First-principles data

## Pb2HgS2Cl2 (space group No. 12)
PBEsol results
calculated band gap: 1.98 eV

## LiCoC4O4 (space group P-43m), at 4 GPa
DD-RSH-CAM results
calculated band gap: 7.48 eV

## RaMn2Bi2 (space group No. 139)
MS-PBEl results
remark: not the ground state
calculated band gap: 0.00 eV

## CrNi5Cu2 (space group No. 139)
PBEsol+DMFT results
calculated band gap: 0.00 eV